the aqueous equilibrium [Co(H2O)6]²⁺ + H2PO4⁻ ⇌ [Co(H2PO4)(H2O)5]⁺ + H2O, ligand, in any protonation state: phosphate
functional: PBE0-D3(BJ)/SMD//B3LYP-D4 with no outer waters
remark: the same calculation in ωB97M-V/SMD missed its lab check; the method's mean absolute error on like measurements is 8.8 log units
log10 of the association constant at 25 °C: 5.3

sinoite (Si2N2O), nearest-neighbor H(i)–C(N) pair, charge 0, atom: N with 3 Si at 1.73 to 1.74 Å, 2.7 Å from the defect
functional: r2SCAN ΔSCF
remark: such values missed their lab check
N 1s BE shift vs. pristine crystal: 0.14 eV
N 1s initial-state CLS vs. defect-free bulk: 0.20 eV
final-state relaxation contribution to the N 1s BE shift from the perfect-lattice value: -0.06 eV

ClF3 adsorbed on hydroxylated anatase TiO2(001) with 4.7 × 10¹⁴ terminal OH per cm², not dissociated, surface concentration 0.78E14 cm-2
functional: r2SCAN+rVV10
remark: partly dissociated, with a bond stretched by over 18%; the real surface's reconstruction is left out
deformation energy of the surface: 2.00 eV
deformation energy of the adsorbate: 1.71 eV
ΔE_int of the deformed adsorbate and slab: -4.83 eV
change in nonlocal dispersion energy on adsorption: -0.33 eV
change in vibrational zero-point energy (ZPE) due to adsorption: 0.03 eV
highest adsorbate harmonic frequency: 627 1/cm

the CsCl-type RuAl(110) / about 10 Å of melt-quenched Ti2ON / CsCl-type RuAl(110) junction, the lowest in energy of 3 small samples, listed from the bottom up, close-packed rows parallel
functional: DFT-r2SCAN
remark: a learned potential made the glass; the film is partly ordered
mean net atomic charge of interlayer N (Bader analysis): -1.70 e
mean net atomic charge of interlayer O (Bader analysis): -1.33 e
mean net atomic charge of interlayer Ti (Bader analysis): 1.71 e

otherwise clean Ge(001)-(2×1) with a Si top layer, reaction H* + H* → H2(g) (recombinative desorption) at neighbouring atoms of two dimers in one row (Si-H and Si-H), A = 2.56 nm² per surface cell
functional: rev-vdW-DF2//r2SCAN+rVV10
remark: not checked against measurements; a bare dimer is flat rather than buckled in some state; a state with two lone dangling bonds may have a lower, spin-polarized form; includes a rearrangement after desorption
desorption energy of the volatile product: -0.40 eV

interstitial H in amorphous In-Ga-Zn oxide (In:Ga:Zn = 2:2:1), 168-atom sample no. 4
functional: DFT-r2SCAN
remark: a learned potential made the glass; not checked against measurements
mean energy over all O sites relative to the most stable form found, charge +1: 0.84 eV
energy standard deviation across all O sites, charge +1: 0.36 eV

bare Ir(111), surface Ir atom (bonded to 9 Ir, and to Si of the adsorbate; 0.1 Å above the adsorbate-free surface's top heavy atom; one of 3 alike) beside reacted Si2Cl6 (split into Cl2Si (on Ir), Cl3Si (on Ir) and Cl (on Ir)), coverage 0.98 per nm²
functional: RPBE ΔSCF on r2SCAN+rVV10 geometries
remark: its lab check passed, but had no case like this; other products may be lower
Ir 4f7/2 binding energy (referenced to the Fermi level, calibrated to one measured line): 60.47 eV
Ir 4f7/2 BE shift from the substrate signal: -0.34 eV

the reaction Ru(C6H6)(chd)(g) + SiCl4(g) + H2(g) → RuSi(s) + 2 C6H6(g) + 4 HCl(g), chd: 1,3-cyclohexadiene
functional: rev-vdW-DF2
remark: this method missed its lab check, putting depositions too far uphill
ZPE-uncorrected reaction energy (electronic energies only): 0.73 eV
ΔG at 200 °C with each gas at 1 bar: -1.60 eV
ΔG at 300 °C with each gas at 1 bar: -2.04 eV
ΔG at 400 °C with each gas at 1 bar: -2.47 eV

clean TiN(100) surface, surface Ti atom (bonded to 5 N, and to O of the adsorbate; level with the adsorbate-free surface's top heavy atom; one of 2 alike) beside reacted HCOOH (split into CHO2 (on Ti) and H (on N)), adsorbate coverage of 0.86 per nm²
functional: r2SCAN+rVV10
remark: other products may be lower
Ti-N bond length (min): 2.02 Å
longest Ti–N bond: 2.25 Å
length of the Ti-O bond to the adsorbed species: 2.14 Å

polar orthorhombic (Pca21) HfO2 with Al on 12.5% of the cation sites and compensating vacancies on 3.12% of the O sites, with the dopants clustered on neighbouring sites, stress-free, Hf28Al4O62 cell
functional: DFT-r2SCAN
remark: not checked against measurements
a-axis lattice constant: 5.250 Å
b-axis length: 4.984 Å
c: 5.039 Å

interstitial hydrogen near the 4H-SiC(0001)/Al2O3 interface, 2.5 Å into the 4H-SiC from interface 1, the Si face, (0001), of 4H-SiC against Al2O3, bonded to 1 C + 1 Si at charge +1, bonded to 3 Si at charge -1
functional: DFT-r2SCAN
remark: one site in one model; a metastable level in HSE06; the same calculation in HSE06 missed its lab check
(0/-1) charge transition level above the VBM of 4H-SiC: 0.89 eV

dehydrated surface of amorphous SiO2 bearing strained, exposed Si centers and 1.4 free OH groups per square nanometer, reaction O-H* + B2H6 → O-B2H5* + H2, A = 1.45 nm² per cell
functional: optB88-vdW//r2SCAN+rVV10
remark: not checked against measurements; one patch of a glass that a learned potential made; other bonds change too; the gaseous product is hardly bound there; the slab has a lower form
reaction energy with the products still adsorbed, referenced to the separated reactants: -0.09 eV

gas-phase dissociative ionization e⁻ + cyclopentanone → C5H7O⁺ (SMILES O=C1[CH]CCC1) (rearranged) + H + 2 e⁻
functional: PBE0-D3(BJ)//ωB97X-D3(BJ)
thermodynamic energy threshold E_thr at 0 K: 11.46 eV

amorphous 1:1:4 indium-gallium-zinc oxide, O atom (bonded to 2 Ga and 2 Zn at 1.87 to 2.25 Å), sample 2, generated by quenching, no defect introduced
functional: HSE06 on r2SCAN geometries
remark: such values missed their lab check; a learned potential made the glass
¹⁷O quadrupolar coupling constant C_Q: 4.01 MHz

clean (110) surface of GaP, reaction Al (adatom) + Ga (top layer) → Al (top layer) + Ga (adatom) (an adatom's exchange into the top layer), A = 1.25 nm² per surface cell
functional: HSE06-D3(BJ)//r2SCAN+rVV10
remark: not checked against measurements
ΔE_rxn: -0.75 eV

a-Al2O3 surface, no adsorbates, reaction AlCl3(NH3)* + NH3(g) → AlCl3(NH3)2* at a top Al atom (originally bonded to 3 O), surface area of 1.11 nm² per cell
functional: r2SCAN+rVV10
remark: not checked against measurements; a state may be metastable; one patch of a glass that a learned potential made
ΔE_uptake of the ligand: -0.97 eV

hydroxylated monoclinic HfO2(-111) slab carrying 2.3 bridging and 2.3 terminal OH groups per square nanometer, band of the O-H stretch of hydrogen-bonded OH bonded to two Hf (2 modes per cell) at the reacting site before the step O-H* + HfCl4 → O-HfCl3* + HCl, in-plane cell area of 1.3 nm²
functional: DFT-PBEsol
mean bond distance of the stretching bonds: 1.029 Å

bare p(2x2) Si(100) slab with buckled Si–Si dimers, band of the Hf-Cl stretch of Cl bonded to Hf (the higher in wavenumber of 2 such; one mode per cell) at the reacting site after the step HfCl4 → HfCl3* + Cl*, in-plane cell area of 1.2 nm²
functional: DFT-PBEsol
remark: the product may have lower forms
mean bond distance of the stretching bonds: 2.293 Å

the gas-phase dissociative ionization e⁻ + Te(OH)(OiPr) → Te(OH) + OiPr⁺ (rearranged) + 2 e⁻
functional: ωB97M-V//ωB97X-D3(BJ)
remark: not checked against measurements
thermodynamic energy threshold E_thr at 0 K: 7.96 eV

fluorinated wurtzite ZnO (10-10) surface with an F coverage of 11.9 nm⁻², reaction Zn* + 2 F* + 2 CH3CN(g) → Zn vacancy + ZnF2(CH3CN)2(g) at a top Zn atom (originally bonded to 4 F and 1 O), surface area of 1.34 nm² per cell
functional: HSE06-D3(BJ)//r2SCAN+rVV10
remark: not checked against measurements; the surface is metastable, as it has a lower form
energy change of the overall reaction per etched atom: 1.51 eV

P21/c monoclinic phase of Hf0.5Zr0.5O2 with Ba dopants at 3.12% of cation sites and charge-neutralizing O vacancies at 1.56% of sites, fully relaxed, single Zr16Hf15BaO63 SQS
functional: DFT (LDA)
remark: not checked against measurements
orientationally averaged ε∞: 5.13

polar orthorhombic (Pca21) HfO2 with Al on 6.25% of the cation sites and Ta on 6.25% of the cation sites, coherently strained (001) film, 0% biaxial, disorder represented by one Hf28Al2Ta2O64 quasirandom cell, single ferroelectric domain, 1-axis long, 3-axis parallel to the fluorite-referenced polarization
functional: DFT (LDA)
remark: not checked against measurements
d33,eff of a clamped film along the film normal: -3.83 pm/V

the gas-phase dissociative electron attachment e⁻ + GeI2 → GeI⁻ + I
functional: r2SCAN-D4//ωB97X-D3(BJ)
remark: not checked against measurements
thermodynamic energy threshold E_thr at 0 K: 1.14 eV

interstitial hydrogen in amorphous gallium zinc oxide (Ga:Zn = 1:1), average of 5 sites, each surrounded by 1 Ga + 1 Zn
functional: DFT-HSE06
remark: a learned potential made the glass; not checked against measurements; in r2SCAN it would probably ionise first at some sites; a larger cell would probably lower r2SCAN's barrier at some sites
lowest Eb, metal-bound H → OH, single hop, charge -1: 1.53 eV